Calculated properties

Within PBEsol on HSE06 geometries, an O vacancy (charge 0; 5.2 Å into the amorphous Al2O3 from the interface; nearest its centre are Al at 1.5 Å, Al at 1.8 Å and Al at 2.2 Å) in a stack of amorphous ZrO2 on amorphous Al2O3 (remark: atoms' shifts narrowly missed their lab check; one small model of the interface) is found to have a defect-induced initial-state ΔE_B(Al 2p) for one atom at a distance of 1.5 Å from the defect center of -0.36 eV, a defect-induced initial-state ΔE_B(Al 2p) for one atom at a distance of 1.8 Å from the defect center of -0.15 eV, a defect-induced initial-state ΔE_B(Al 2p) for one atom at a distance of 2.2 Å from the defect center of 0.67 eV, a defect-induced initial-state ΔE_B(O 1s) for one atom at a distance of 2.4 Å from the defect center of 0.41 eV, a defect-induced initial-state O 1s binding-energy shift for one atom 2.5 Å from the defect center (lower-valued of 2 site types at that distance) of 0.10 eV and a defect-induced chemical shift of the oxygen 1s binding energy (initial state, one atom, higher-valued of 2 environments at 2.5 Å from the defect centre) of 0.26 eV.

Within PBEsol on HSE06 geometries, an O vacancy with added N (charge -1; 5.3 Å into the amorphous Al2O3 from the interface; nearest its centre are N at 0.0 Å, Al at 1.8 Å and Al at 1.9 Å) in a stack of non-crystalline Al2O3 layer over a non-crystalline In3GaZn2O8 underlayer (remark: atoms' shifts narrowly missed their lab check; one small model of the interface) is found to have a defect-induced initial-state ΔE_B(Al 2p) for one atom at a distance of 1.8 Å from the defect center of -1.00 eV, a defect-induced initial-state Al 2p binding-energy shift for one atom 1.9 Å from the defect center (lower-valued of 2 site types at that distance) of -0.97 eV, a defect-induced chemical shift of the aluminum 2p binding energy (initial state, one atom, higher-valued of 2 environments at 1.9 Å from the defect centre) of -0.76 eV, a defect-induced initial-state ΔE_B(Al 2p) for one atom at a distance of 2.0 Å from the defect center of -0.77 eV, a defect-induced initial-state ΔE_B(O 1s) for one atom at a distance of 2.5 Å from the defect center of -0.70 eV and a defect-induced initial-state ΔE_B(O 1s) for one atom at a distance of 2.6 Å from the defect center of -0.65 eV.